Calculated properties

GGA-PBE run on 3C-SiC [F-43m] (remark: doubtful: it includes the strain energy of another functional's geometry) finished: relative total energy (P3m1 phase taken as zero) = 0.60 meV per atom